Computed values

| formula | symmetry | system | theory | remark | result |
|---|---|---|---|---|---|
| GaAl4P5 | I-4 | +1.6% biaxial strain in the (001) plane | r²SCAN | - | strain energy 4.473 meV/atom; average in-plane stress (tensile positive) 2.190 GPa |
| alpha-Ti | - | +2.4% biaxial strain in (10-10), no Poisson relaxation | PET-MAD-S 1.6 (machine-learned potential) | - | strain energy 14.47 meV/atom; average in-plane stress (tensile positive) 5.401 GPa |
| tetragonal TiSrO3 | I4/mcm | shear strain of +3.6% between the [110] and [001] directions | PET-MAD-S 1.6 (machine-learned potential) | - | strain energy 4.764 meV/atom; shear stress τ 3.807 GPa |
| Cd2Pb2S3Te | Pm | uniaxial strain ∥ [010]: +4.5% | SevenNet-0 (machine-learned potential) | - | strain energy 3.811 meV/atom; uniaxial normal stress (compression negative) 0.883 GPa |
| 2-MnP4 | - | (010) plane strained biaxially by -1% | GGA-PBEsol | - | strain energy 3.773 meV/atom; average in-plane stress (tensile positive) -4.357 GPa |
| ZnSiN2 | R-3m | uniaxial strain ∥ [0001]: +1.5%, transverse dimensions constant | r²SCAN | - | strain energy 3.163 meV/atom; uniaxial normal stress (compression negative) 7.798 GPa |
| chalcopyrite CdSiAs2 | I-42d | (100) plane strained biaxially by +1% | PET-MAD-S 1.6 (machine-learned potential) | - | strain energy 1.342 meV/atom; average in-plane stress (tensile positive) 0.886 GPa |
| Pd3Na2O4 | Immm | uniaxial strain ∥ [001]: -1% | r²SCAN+D3(BJ) | - | strain energy 0.468 meV/atom; uniaxial normal stress (compression negative) -1.262 GPa |
| SiSn | R-3m | uniaxial strain ∥ [0001]: -0.5% | GFN1-xTB (tight binding) | - | strain energy 0.161 meV/atom; uniaxial normal stress (compression negative) -0.438 GPa |
| OsRbCsO2F4 | Cm | (001) plane strained biaxially by -1.5% | SevenNet-l3i5 (machine-learned potential) | - | strain energy 1.004 meV/atom; average in-plane stress (tensile positive) -0.572 GPa |
| In2ZnSe4 | P-42m | (001) plane strained biaxially by -1% | r²SCAN+D4 | - | strain energy 0.928 meV/atom; average in-plane stress (tensile positive) -0.558 GPa |
| cubic CdSe | F-43m | (110) plane strained biaxially by +1.2% | PBEsol+D3(BJ) | - | strain energy 1.942 meV/atom; average in-plane stress (tensile positive) 0.955 GPa |
| Ru2WNbTa2 | Cmmm | uniaxial strain ∥ [001]: -3% | PET-OMAD-S (machine-learned potential) | - | strain energy 10.73 meV/atom; uniaxial normal stress (compression negative) -7.393 GPa |
| Ti4MoWC4 | Pm | +1.5% biaxial strain in the (001) plane, other dimensions held | PET-MAD-S 1.6 (machine-learned potential) | - | strain energy 8.204 meV/atom; average in-plane stress (tensile positive) 7.159 GPa |
| wurtzite SiGe | P63mc | +2.4% biaxial strain in (0001), no Poisson relaxation | r²SCAN | - | strain energy 15.85 meV/atom; average in-plane stress (tensile positive) 4.854 GPa |
| wurtzite CdTe | P63mc | (11-20) plane strained biaxially by +1% | SevenNet-l3i5 (machine-learned potential) | - | strain energy 1.152 meV/atom; average in-plane stress (tensile positive) 0.507 GPa |
| AlIn3P3As | Amm2 | (010) plane strained biaxially by +1.2% | CHGNet 0.3.0 (machine-learned potential) | - | strain energy 1.030 meV/atom; average in-plane stress (tensile positive) 0.540 GPa |
| TiS3 | Cmcm | (010) plane strained biaxially by -1.5% | rVV10 | - | strain energy 4.159 meV/atom; average in-plane stress (tensile positive) -2.367 GPa |
| Hf2GeS4Se2 | Cm | uniaxial strain ∥ [010]: -1.5% | rVV10 | - | strain energy 1.911 meV/atom; uniaxial normal stress (compression negative) -1.727 GPa |
| SnTi2Sr3O9 | P-3m1 | uniaxial strain ∥ [11-20]: -3.6%, transverse dimensions constant | rigid-ion Morse (force field) | - | strain energy 16.43 meV/atom; uniaxial normal stress (compression negative) -12.19 GPa |
| SnCdCu2SSe3 | Cm | uniaxial strain ∥ [010]: +1% | GGA-PBEsol | - | strain energy 0.493 meV/atom; uniaxial normal stress (compression negative) 0.686 GPa |
| ZnHg2Cd2Se5 | Cm | (001) plane strained biaxially by -0.75% | LDA | - | strain energy 0.504 meV/atom; average in-plane stress (tensile positive) -0.407 GPa |
| rhombohedral BiBaO3 | - | uniaxial strain ∥ [0001]: +0.8% | r²SCAN | - | strain energy 0.421 meV/atom; uniaxial normal stress (compression negative) 1.021 GPa |
| Ta2O5 | Pmmn | +1.6% biaxial strain in (100), no Poisson relaxation | PET-OMAD-S (machine-learned potential) | doubtful | strain energy 10.36 meV/atom; average in-plane stress (tensile positive) 6.926 GPa |
| MgHgSe2 | Pmc21 | +3.6% biaxial strain in (001), no Poisson relaxation | MS2 | - | strain energy 22.93 meV/atom; average in-plane stress (tensile positive) 3.473 GPa |
| SnCuHf | P63mc | uniaxial strain ∥ [1-100]: -2% | MACE-MPA-0 (machine-learned potential) | - | strain energy 3.959 meV/atom; uniaxial normal stress (compression negative) -3.450 GPa |
| 4H-SnS2 | P63mc | +1.5% shear strain between [1-100] and [11-20] | optB88-vdW | - | strain energy 0.707 meV/atom; shear stress τ 0.641 GPa |
| In5N2PAs2 | R3m | (0001) plane strained biaxially by +2.4% | PET-OMAD-S (machine-learned potential) | - | strain energy 9.955 meV/atom; average in-plane stress (tensile positive) 2.909 GPa |
| LiHSe | Cc | uniaxial strain ∥ [001]: -1.6% | optB88-vdW | - | strain energy 0.380 meV/atom; uniaxial normal stress (compression negative) -0.403 GPa |
| GaNbF6 | P312 | (0001) plane strained biaxially by -0.8% | GGA-PBEsol | - | strain energy 0.048 meV/atom; average in-plane stress (tensile positive) -0.057 GPa |
| In4N3As | P3m1 | uniaxial strain ∥ [0001]: -3.6%, transverse dimensions constant | SOGGA | - | strain energy 13.94 meV/atom; uniaxial normal stress (compression negative) -6.799 GPa |
| InAl2PAs2 | P3m1 | +2% uniaxial strain along [0001], other dimensions held | r²SCAN | - | strain energy 4.271 meV/atom; uniaxial normal stress (compression negative) 2.864 GPa |